HISS run on Ca₂Mg₃Y (#123), (110) facet, 5.4 Å thick (remark: doubtful: it includes the strain energy of another functional's geometry) finished: surface energy γ = 0.7 J m-2
MACE-MPA-0 (machine-learned potential) run on ZnHfO3 (R3c) (remark: doubtful) finished: formation energy = -2.8 eV/atom
r²SCAN run on LaZnSn (#194), Zr replacing La (ZrLa) (site 1 of 2), on 1 of 12 sublattice sites finished: energy of substitution = 2.1 eV
HSE run on Au₃In₄Sb₂ (#156), Ni replacing Au (NiAu) (next to 7 In and 1 Sb), on 1 of 12 sublattice sites finished: density of states within about 0.4 eV of the Fermi energy = 0.302 states/eV per atom
TM run on NbGa (#141), (001) facet, 9.8 Å thick (remark: doubtful) finished: workfunction = 4.1 eV
HSEsol run on BiSb5SeTe8 (Cm), sheet, 2 layers finished: computed band gap = 0.7 eV
GGA-PBEsol run on La₃ZnIn₂ (#164), (101̄0) facet, 9.4 Å thick finished: surface energy γ = 0.9 J m-2
GGA-PBEsol run on Ti₄CoCu₃ (#99), Ag replacing Cu (AgCu) (next to 2 Co, 6 Cu and 6 Ti), on 1 of 12 sublattice sites finished: density of states within about 0.4 eV of the Fermi energy = 0.897 states/eV per atom
GGA-PBEsol run on Sr₂Pt₅Ag₅ (#47), Al replacing Pt (AlPt) (next to 5 Ag and 3 Pt), on 1 of 10 sublattice sites finished: energy of substitution = -0.9 eV
vdW-DF-C09 run on Mn₂GeBr₆ (#12), 2D form, 2 layers thick finished: directionally averaged hole effective mass (harmonic mean) = 0.854 m_0, largest local magnetic moment (spin contribution) = 4.481 μ_B
r²SCAN+rVV10 run on Mo₃SnS₇Te (#156) finished: density of states within about 0.4 eV of the Fermi energy = 0.081 states/eV per atom
DFT-LDA run on Mg₃Si₂ (#127) finished: computed band gap = 0.0 eV
r²SCAN+rVV10 run on Co2P2O7 (C2/m), (110) surface, 15.0 Å film (remark: doubtful: it includes the strain energy of another functional's geometry) finished: surface energy γ = 0.7 J m-2
HSE run on WMoSiGe₃ (#38), neutral antisite Si on the W sublattice (SiW), 36 atoms per supercell, pure elements as reference (remark: doubtful: it includes the strain energy of another functional's geometry) finished: ΔE_f = 4.8 eV
r²SCAN run on HfZn₃Al₃ (#166) finished: C33 = 154.5 GPa, C44 = 41.16 GPa, ν_H = 0.241, longitudinal sound velocity v_l (polycrystalline) = 5.184 km/s, transverse sound velocity v_t of the polycrystalline aggregate = 3.028 km/s, Debye temperature from elastic constants = 382.4 K
r²SCAN+rVV10 run on Cr₃C₂ (chrome carbide) (#63), Mn replacing Cr (MnCr) (site 1 of 2), on 1 of 18 sublattice sites finished: energy of substitution = 0.2 eV